Computed values

Q: What does r²SCAN+rVV10 give for an O dangling bond (backed by two Al) with F in place of the O near the interface of amorphous Al2O3 on monolayer WSe2 (1.5 Å into the amorphous Al2O3 from interface 1) (remark: one site in one model; shallow levels aren't counted)?
A: The stable net charge for a Fermi energy anywhere between the band edges of the WSe2 monolayer is 0.00 e.

Task: estimate the GGA-PBEsol result for diffusion of the interstitial H along the Σ5 (310)[001] symmetric tilt grain boundary in θ-CuAl2 (remark: not checked against measurements).
Answer: point-defect segregation energy from bulk CuAl2 (negative if exothermic) 0.00 eV